GGA-PBEsol run on ordered Mg0.5Zn0.5O [No. 123] finished: lattice constant a = 3.004 Å, lattice constant c = 4.238 Å, density = 5.284 g/cm³, mean distance to the nearest neighbour = 2.119 Å, shortest distance between two atoms = 2.119 Å
GGA-PBE run on ordered SnSe0.5S1.5 [No. 166], Cl replacing S, sublattice concentration 1/12 finished: lattice constant a = 7.644 Å, lattice constant c = 18.26 Å, mean distance from the doped site to its 3 nearest neighbours = 2.828 Å, change in volume per atom = 0.984 %
GGA-PBE run on Ti8C5 [No. 166], N replacing C (site 2 of 3), sublattice concentration 1/10 finished: lattice constant a = 6.113 Å, lattice constant c = 14.87 Å, mean distance from the doped site to its 6 nearest neighbours = 2.151 Å, change in volume per atom = -0.681 %
PBE+D3(BJ) run on ZrTiS2Se2 [P3m1], I substituting for Se (next to 3 Zr), under -3% of biaxial strain in the (0001) plane, 1 in 8 finished: lattice constant a = 3.456 Å, lattice constant c = 12.00 Å, mean distance from the doped site to its 3 nearest neighbours = 2.897 Å, change in volume per atom = 1.999 %